Simulation summary

1. NaIn (Fd-3m): r2SCAN+rVV10 total magnetic moment per atom 0.00 μ_B/atom
2. orthorhombic CdTiO3 (cadmium titanium oxide) (Pna21, orthorhombic): r2SCAN+rVV10 total magnetic moment per atom 0.00 μ_B/atom
3. tetragonal GdNi2Sn2 (P4/nmm, tetragonal): DFT-r2SCAN total magnetic moment per atom 0.00 μ_B/atom
4. orthorhombic Rb2AgAsS4 (Fddd, orthorhombic): DFT-r2SCAN total magnetic moment per atom 0.00 μ_B/atom
5. monoclinic CdSbP (C2, monoclinic): r2SCAN+rVV10 total magnetic moment per atom 0.00 μ_B/atom
6. tetragonal Be35Sn(CN2)36 (I-42m, tetragonal): DFT-r2SCAN total magnetic moment per atom 0.00 μ_B/atom
7. orthorhombic Ag4In (Pnma, orthorhombic): DFT-r2SCAN total magnetic moment per atom 0.00 μ_B/atom
8. monoclinic Zr2CuSi2 (C2/m, monoclinic): r2SCAN+rVV10 total magnetic moment per atom 0.00 μ_B/atom
9. rhombohedral La2NiOsO6 (R-3, rhombohedral): DFT-r2SCAN total magnetic moment per atom 0.00 μ_B/atom
10. monoclinic Bi16FeSn15O56 (C2/m, monoclinic): DFT-PBEsol (remark: the magnetic order is undecided) total magnetic moment per atom 0.05 μ_B/atom
11. orthorhombic Pd2Sn: DFT-r2SCAN total magnetic moment per atom 0.00 μ_B/atom
12. tetragonal CaAu4Cd2 (I4/mmm, tetragonal): DFT-r2SCAN total magnetic moment per atom 0.00 μ_B/atom